According to DFT-r2SCAN, vacancy-mediated Sn diffusion in MoP (P-6m2) (substituting for Mo, as a complex with a vacant Mo site) (remark: this method missed its lab check; a structure wasn't relaxed in its final electronic state; an upper bound) has an Ea for diffusion at constant cv of 3.26 eV.
According to PBEsol ΔSCF on r2SCAN geometries, a Ge–Zn defect pair (GeIn–ZnIn) in c-In2O3 (charge 0, on the In site with 6 O at 2.18 Å and the In site with 6 O at 2.13 to 2.23 Å, atom: Ge with 6 O at 1.88 to 2.00 Å, part of the defect) (remark: such values missed their lab check) has a Ge 2p binding energy minus that of germanium substituting for indium in charge state +1 of -0.49 eV.
At the LAK on r2SCAN geometries level, an O atom (bonded to 2 In and 1 Zn; 2.55 Å from the defect) at an O vacancy holding two H (charge 0; as two H on metals; the missing O was bonded to 3 In and 1 Zn; nearest metals In at 2.0 Å, In at 2.1 Å, In at 2.4 Å, Zn at 2.7 Å and In at 3.3 Å) in amorphous In-Zn-O with In:Zn = 2:1 (remark: such values missed their lab check; a learned potential made the glass) shows an electric quadrupole coupling constant C_Q of the O-17 nucleus of 4.96 MHz.
At the TASK on r2SCAN geometries level, 4H-SiC (P63mc) with Se on 6.25% of the Si sites (3.0×10²¹ cm⁻³) (periodic array of neutral dopants, site beside 4 C (quasi-cubic), at the undoped r2SCAN lattice, site symmetry m, no spin-orbit coupling) (remark: not checked against measurements; another form is close in energy, and other methods may prefer it) shows a shift caused by doping in the lowest of the levels split from the top of the valence band of -0.090 eV, a spectral weight of the lowest sublevel of the split valence band edge of 44 %, a ΔE on doping of the 2nd-lowest split VBM level of 0.035 eV and a spectral weight (SW) of the second lowest of the levels split from the top of the valence band of 38 %.
At the ωB97M-V/C-PCM//B3LYP-D4 level, the wet-chemical oxidation of the Si-H bond in a SiH(SiH3)2-H cluster representing silicon by aqueous HO2⁻ (without extra explicit H₂O, c(etchant) = 1 mol/L, stepwise oxidation route) (remark: this method missed its lab check; the change with temperature is unreliable; probably too high, as this functional overestimates saddles with a long O-O bond; with so few waters the barrier may be far off) shows a log10 of the Eyring rate constant per bond (s⁻¹) at 80 °C and 1 M etchant of 3.2.
According to PBEsol ΔSCF on r2SCAN+rVV10 geometries, a Si atom (bonded to 4 H, and to 3 Ru of the surface) of intact adsorbed SiH3 on (0001) surface of ruthenium with every fcc hollow occupied by one hydrogen atom (coverage 0.99 × 10¹⁴ cm⁻²) (remark: not checked against measurements; a bond of the surface opens) has a Si 2p3/2 BE shift from Si with 4 bonded H neighbors in SiH4 vapor (WF of the adsorbate-free surface added) of -2.08 eV.
According to r2SCAN-D4/SMD//B3LYP-D4, aqueous oxidation of a corner Si(OH)-Si linkage in an H-terminated 10-atom Si cluster that represents the (111) surface, by H2O2 in the presence of HCl (stepwise oxidation mechanism, with 3 additional explicit waters, etchant as a preformed complex at 1 M) (remark: this method missed its lab check; the change with temperature is unreliable) has a log10 of the pseudo-first-order Eyring rate constant per bond in s⁻¹ at 80 °C and 1 mol/L preassociated etchant of -0.7.
According to optB88-vdW//rev-vdW-DF2, Al(dmap)I2 adsorbed on Al-terminated Ni2Al3(10-11) (dmap: 1-dimethylamino-2-propoxide) (remark: the same calculation in rev-vdW-DF2 missed its lab check on binding energies; some starts fell apart, so it may be short-lived) has a harmonic Gibbs free energy of adsorption at 10 Pa and 200 °C of -0.73 eV, a harmonic Gibbs free energy of adsorption at 10 Pa and 300 °C of -0.44 eV and a harmonic Gibbs free energy of adsorption at 10 Pa and 400 °C of -0.15 eV.
According to r2SCAN on HSE06 geometries, a Mg–Sc defect pair (MgSi–ScSi) in 4H-SiC (4H polytype, charge 0, spin 3/2, on the hexagonal site of Si and the quasi-cubic site of Si, about Cs symmetry, nucleus: Si with 4 C at 1.82 to 1.89 Å, 1.82 Å from the atom with the most spin, mean of 2 alike) (remark: the ground state is unsure; the isotropic part lacks core polarization) has an isotropic hyperfine interaction with the ²⁹Si nucleus of 9.28 MHz and an A_dip(²⁹Si) (A∥ = A_iso + 2A_dip) of 0.19 MHz.
At the LAK on r2SCAN geometries level, a Zn atom (bonded to 4 O; 3.66 Å from the defect) at an O vacancy (charge +2; the missing O was bonded to 2 In and 1 Ga; nearest metals In at 1.7 Å, Ga at 2.1 Å, In at 2.5 Å, Ga at 2.8 Å and Zn at 3.0 Å) in amorphous oxide with a metal composition of In:Ga:Zn = 2:3:1 (remark: such values missed their lab check; a learned potential made the glass; includes a lasting rearrangement of the glass) shows a ⁶⁷Zn quadrupolar coupling constant C_Q of 7.8 MHz.
At the optB88-vdW on rev-vdW-DF2 geometries level, an ordered monolayer of the phosphonic acid C2H7O3P (R-PO(OH)2 → RPO3H* + H*, R = ethyl, H* on a surface anion) on wurtzite ZnO, clean (10-10) surface (remark: this kind of calculation missed its lab check; at one density or more, a proton has passed between the heads, so the equation gives their average form; at one density or more, protons moved, so the layer isn't quite the equation's product) shows a packing density with the lowest energy per molecule among 2.39, 2.98 and 3.98 of 2.39 molecules/nm².
At the PBEsol (partly with r2SCAN force constants) + T-matrix and Boltzmann transport level, a Co dopant on a Ga site (CoGa) in GaInZnO4 (R3m) (ordered structure, neutral charge state, 2 unpaired electrons, defect concentration 1×10²⁰ cm⁻³) (remark: the same calculation in r2SCAN missed its lab check; leaves out scattering by the defect's spin or reorientation; the real, disordered material conducts heat much less well) shows a c-axis lattice thermal conductivity κL at 300 K of 16.6 W/m·K.
According to LAK on r2SCAN geometries, the 48 In atoms in amorphous oxide with a metal composition of In:Ga:Zn = 4:1:1 (quenched sample no. 7, free of defects) (remark: such values missed their lab check, which had only other elements; a learned potential made the glass) has an average absolute nuclear quadrupole coupling constant C_Q of ¹¹⁵In across all sites of 182 MHz, an average absolute ¹¹⁵In NQCC (C_Q) across the 6 sites bonded to 4 O atoms of 204 MHz, an average absolute ¹¹⁵In NQCC (C_Q) across the 15 sites bonded to 5 O atoms of 184 MHz and an average absolute ¹¹⁵In NQCC (C_Q) across the 26 sites bonded to 6 O atoms of 175 MHz.
At the RPBE on rescaled rev-vdW-DF2 geometries level, Pd_Ti defect at a depth of 1.0 Å in Si-terminated C49-TiSi2(021) (a < c < b setting) (remark: the same calculation in rev-vdW-DF2 missed its lab check on pure metals; the real surface would probably be partly covered by its own adatoms) shows a ΔE_sub (Pd from Pd(s), Ti to Ti(s)) of 1.02 eV and a segregation energy E_seg with respect to the same type of site at a depth of 4.5 Å (negative if this site is favoured) of -1.30 eV.
According to r2SCAN+rVV10, the C54 TiSi2(001)/bilayer-graphene coincidence interface with C at a substitutional Si site (substituting for Si 1.5 Å from the interface plane, one solute atom per 0.59 nm², matched at 1:4 surface cells, rotated by 0.1°, graphene strained by -2.8% and -3.4%, with a the shortest axis and c the longest) (remark: not checked against measurements; an idealized interface, with no sites tried inside the graphene; the solute relaxes over 1 Å off that site) has a segregation energy from its most stable form, off the lattice sites beside an empty Si site, in bulk TiSi2 (negative if bound) of -1.32 eV.
According to r2SCAN ΔSCF on r2SCAN+rVV10 geometries, a Si atom (in Cl3Si; bonded to 3 Cl, and to Zr of the surface) of the adsorbed product of the step SiCl3* → SiCl2* + Cl* (earlier: Si2Cl6 dissociates at its bond to SiCl3; SiCl3 = trichlorosilyl) on clean monoclinic ZrO2(-111) surface (coverage 0.75 × 10¹⁴ cm⁻²) (remark: its lab check passed, but had no case like this; the product may have lower forms) has a BE(Si 2p3/2) relative to E_vac of the surface prior to adsorption (single-line experimental calibration) of 106.39 eV.